First-principles data

r2SCAN on r2SCAN+rVV10 geometries predicts that an N atom (in C12H29N3Ta; bonded to C and Ta) of the adsorbed product of the step O-H* + Ta(NtBu)(NEt2)3 → O-Ta(NtBu)(NEt2)2* + HNEt2 on hydroxyl-terminated α-Al2O3(0001) at a bridging OH coverage of 15.3 nm⁻² (coverage 0.73 per nm²) (remark: the product may have lower forms) has a N Bader charge (ground state) of -1.27 e, a Bader charge on core-ionised N, counting the hole's positive charge of -1.15 e and an adsorbate's uptake of Bader electrons in response to core ionisation (overstates the charge transfer) of 0.20.
r2SCAN on r2SCAN+rVV10 geometries predicts that an N atom (bonded to 2 C and Zr, and to Cu of the surface; one of 2 alike) of intact adsorbed Zr(NMe2)4 on bare Cu(111) (coverage 0.67 per nm²) has a N Bader charge (ground state) of -1.25 e, a Bader charge on core-ionised N, counting the hole's positive charge of -1.20 e and an adsorbate's uptake of Bader electrons in response to core ionisation (overstates the charge transfer) of 0.50.
r2SCAN on r2SCAN+rVV10 geometries gives an N atom (in C8H25N4Sn; bonded to 2 C and Sn, and to Hf of the surface) of reacted Sn(NMe2)4 (turned into C8H25N4Sn (with H from the slab, on Hf and O)) on hydroxylated monoclinic HfO2(001), with 7.6 bridging OH per nm² (coverage 0.95 per nm²) (remark: other products may be lower) a N Bader charge (ground state) of -1.25 e, a Bader charge on core-ionised N, counting the hole's positive charge of -1.20 e and an adsorbate's uptake of Bader electrons in response to core ionisation (overstates the charge transfer) of 0.21.
r2SCAN on r2SCAN+rVV10 geometries gives an N atom (in C8H25HfN4; bonded to H, 2 C and Hf; donating an H bond to N) of reacted Hf(NMe2)4 (turned into C8H25HfN4 (with H from the slab, on F)) on GaN(10-10), with one F on each top Ga and one H on each top N (coverage 1.01 per nm²) (remark: other products may be lower) a N Bader charge (ground state) of -1.22 e, a Bader charge on core-ionised N, counting the hole's positive charge of -1.22 e and an adsorbate's uptake of Bader electrons in response to core ionisation (overstates the charge transfer) of 0.11.
r2SCAN meta-GGA predicts that the hafnium–phosphorus complex (Hf(Si)–P(Si)) in beta-trisilicon tetranitride (charge -1, atom: N with 1 P at 1.62 Å, 1 Si at 1.69 Å and 1 Hf at 2.04 Å, 1.6 Å from the defect) has a net Bader charge on N in the ground state of -2.11 e and a N Bader charge variation ΔQ with respect to the perfect lattice of 0.20 e.
r2SCAN on r2SCAN+rVV10 geometries gives an N atom (bonded to 2 C and Sn; one of 2 alike) of intact adsorbed Sn(NMe2)4 on adsorbate-free Al (111) facet (coverage 0.91 per nm²) (remark: partly dissociated, with a bond stretched by over 18%; at best metastable, as a reacted form is lower) a N Bader charge (ground state) of -1.28 e.
r2SCAN meta-GGA predicts that the scandium–hydrogen complex (Sc(Al)–H(i)) in wurtzite aluminium nitride (P63mc, hexagonal) (charge +1, atom: N with 1 H at 1.03 Å, 3 Al at 1.96 to 1.99 Å and 1 Sc at 2.13 Å, 1.0 Å from the defect) has a net Bader charge on N in the ground state of -2.06 e and a N Bader charge variation ΔQ with respect to the perfect lattice of 0.34 e.
r2SCAN on r2SCAN+rVV10 geometries predicts that an N atom (in C8H20N2Si; bonded to 2 C and Si, and to Ir of the surface) of reacted SiH2(NEt2)2 (split into C8H20N2Si (on Ir) and 2 × H (on Ir)) on adsorbate-free Ir (111) facet (coverage 0.63 per nm²) (remark: other products may be lower) has a N Bader charge (ground state) of -1.37 e, a Bader charge on core-ionised N, counting the hole's positive charge of -1.28 e and an adsorbate's uptake of Bader electrons in response to core ionisation (overstates the charge transfer) of 0.68.
r2SCAN meta-GGA gives the magnesium–vacancy complex (Mg(B)–v(B)) in h-boron nitride (at the measured lattice, charge -2) an average Bader charge of 2 N atoms 3.4 Å from the defect center of -2.24 e, an average Bader charge of 2 B atoms 3.6 Å from the defect center of 2.21 e and an average Bader charge of 2 N atoms 3.6 Å from the defect center of -2.21 e.
r2SCAN on r2SCAN+rVV10 geometries predicts that an N atom (bonded to 2 C and Si) of intact adsorbed SiH3(NiPr2) on clean (100) surface of germanium with p(2×2) ordering of buckled dimers (coverage 0.78 per nm²) has a N Bader charge (ground state) of -1.55 e, a Bader charge on core-ionised N, counting the hole's positive charge of -1.33 e and an adsorbate's uptake of Bader electrons in response to core ionisation (overstates the charge transfer) of 0.22.
r2SCAN on r2SCAN+rVV10 geometries gives an N atom (in C12H31MoN4, which has no bond to the surface; bonded to C and Mo; one of 2 alike) of reacted Mo(NtBu)2(NMe2)2 (turned into C12H31MoN4 (with H from the slab, with no bond to the surface)) on H-covered Ru(0001) (θ = 1 ML, fcc sites) (coverage 0.63 per nm²) (remark: other products may be lower; a charge-transfer final state, so the main line may lie higher) a Bader charge on core-ionised N, counting the hole's positive charge of -1.14 e and an adsorbate's uptake of Bader electrons in response to core ionisation (overstates the charge transfer) of 0.83.
r2SCAN on r2SCAN+rVV10 geometries gives an N atom (in C6H18N3Ti; bonded to 2 C and Ti) of reacted TiCp(NMe2)3 (split into C6H18N3Ti (on Si and Ti) and C5H5 (on Ti)) on pristine (001) facet of C54-type TiSi2 (coverage 0.64 per nm²) (remark: the thin slab distorts; the surface is metastable, as it has a lower form; other products may be lower; a charge-transfer final state, so the main line may lie higher) a Bader charge on core-ionised N, counting the hole's positive charge of -1.18 e and an adsorbate's uptake of Bader electrons in response to core ionisation (overstates the charge transfer) of 0.79.
r2SCAN on r2SCAN+rVV10 geometries predicts that a surface N atom (bonded to 3 Ti, and to Al of the adsorbate; level with the adsorbate-free surface's top heavy atom) beside intact adsorbed AlMe2Cl on TiN(111) with NH adsorbed at 100% of the lattice positions that the next N atoms would occupy (coverage 1.08 per nm²) (remark: an idealized termination; a bond of the surface opens) has a N Bader charge (ground state) of -1.72 e and a Bader charge on core-ionised N, counting the hole's positive charge of -1.46 e.
r2SCAN on r2SCAN+rVV10 geometries predicts that an N atom (bonded to 5 Ta of the surface) of adsorbed atomic N on adsorbate-free Ta (110) facet (coverage 0.81 per nm²) has a N Bader charge (ground state) of -1.68 e, a Bader charge on core-ionised N, counting the hole's positive charge of -1.39 e and an adsorbate's uptake of Bader electrons in response to core ionisation (overstates the charge transfer) of 0.72.
r2SCAN on r2SCAN+rVV10 geometries gives an N atom (in C8H21N2Si; bonded to 2 C and Si, and to Cu of the surface) of reacted SiH2(NEt2)2 (split into C8H21N2Si (on Cu and O) and H (on Cu)) on bare Cu2O(111) surface (coverage 0.81 per nm²) (remark: another termination may be more stable; the surface is metastable, as it has a lower form; includes a rearrangement of the slab; other products may be lower) a N Bader charge (ground state) of -1.43 e, a Bader charge on core-ionised N, counting the hole's positive charge of -1.30 e and an adsorbate's uptake of Bader electrons in response to core ionisation (overstates the charge transfer) of 0.30.
r2SCAN on r2SCAN+rVV10 geometries predicts that a surface N atom (bonded to 3 H and Si; donating an H bond to Cl, donating an H bond to N; 0.5 Å below the adsorbate-free surface's top heavy atom) beside intact adsorbed BCl3 on amorphous Si2N2O terminated with 1.7 NH2, 3.4 OH and 3.4 NH per nm² (coverage 0.85 per nm²) (remark: one small patch, and a learned potential made the glass; the surface is metastable, as it has a lower form; a bond of the surface opens) has a N Bader charge (ground state) of -1.51 e and a Bader charge on core-ionised N, counting the hole's positive charge of -1.45 e.